According to PET-OMat-S (machine-learned potential), La2NiGa3 (space group No. 25) has an isotropic shear modulus μ (Hill approximation) of 27.37 GPa, a polycrystalline Young's modulus (Hill) of 71.91 GPa, a νH of 0.314, an aggregate compressional wave velocity VP of 3.883 km/s, a transverse sound velocity vt of the polycrystalline aggregate of 2.023 km/s and a Debye temperature from elastic constants of 238.4 K.
At the PET-OMAD-S (machine-learned potential) level, In4BSb5 (space group No. 44) shows an isotropic shear modulus μ (Hill approximation) of 21.41 GPa, a polycrystalline Young's modulus (Hill) of 55.80 GPa, a νH of 0.303, a theoretical Vickers hardness (Hv, empirical model) of 3.233 GPa, an aggregate compressional wave velocity VP of 3.591 km/s and a transverse sound velocity vt of the polycrystalline aggregate of 1.909 km/s.
According to DFT (PBEsol), In2Ga5P3As4 (space group R3m) has an isotropic shear modulus μ (Hill approximation) of 39.21 GPa, a polycrystalline Young's modulus (Hill) of 98.93 GPa, a single-crystal elastic constant C11 of 126.9 GPa, a single-crystal elastic constant C12 of 42.03 GPa and a single-crystal elastic constant C13 of 35.48 GPa.
At the PET-OMat-S (machine-learned potential) level, NbSi2C3 (space group No. 156) shows an isotropic shear modulus μ (Hill approximation) of 103.6 GPa, a polycrystalline Young's modulus (Hill) of 263.6 GPa, a single-crystal elastic constant C11 of 372.3 GPa, a single-crystal elastic constant C12 of 101.3 GPa, a single-crystal elastic constant C13 of 92.37 GPa and a single-crystal elastic constant C33 of 417.1 GPa.
At the MACE-MPA-0 (machine-learned potential) level, Sc4NbV3Si4 (space group No. 121) (remark: doubtful: the cell is unstable against strain in DFT) shows an isotropic shear modulus μ (Hill approximation) of 44.96 GPa, a polycrystalline Young's modulus (Hill) of 117.9 GPa, a νH of 0.311, an aggregate compressional wave velocity VP of 6.154 km/s, a transverse sound velocity vt of the polycrystalline aggregate of 3.220 km/s and a Debye temperature from elastic constants of 415.7 K.
According to PET-MAD-S 1.6 (machine-learned potential), Na2HfF6 (space group No. 162) has an isotropic shear modulus μ (Hill approximation) of 25.15 GPa, a polycrystalline Young's modulus (Hill) of 64.41 GPa, a single-crystal elastic constant C11 of 70.53 GPa, a single-crystal elastic constant C12 of 29.67 GPa, a single-crystal elastic constant C13 of 41.29 GPa and a single-crystal elastic constant C33 of 78.71 GPa.
According to DFT (PBEsol), LiZrRhPb (space group No. 216) has an isotropic shear modulus μ (Hill approximation) of 58.86 GPa, a polycrystalline Young's modulus (Hill) of 152.9 GPa, a single-crystal elastic constant C11 of 178.7 GPa, a single-crystal elastic constant C12 of 101.2 GPa and a single-crystal elastic constant C44 of 77.85 GPa.
According to PBEsol+U, Fr2CuAgO4 (space group No. 38) has an isotropic shear modulus μ (Hill approximation) of 10.67 GPa, a polycrystalline Young's modulus (Hill) of 28.69 GPa, a maximum phonon frequency at Γ (simulation cell) of 621.0 cm⁻¹, an E_mix (ref. FrCuO2 and FrAgO2, both Cmcm) of 7.723 meV/atom, a νH of 0.344 and an aggregate compressional wave velocity VP of 2.740 km/s.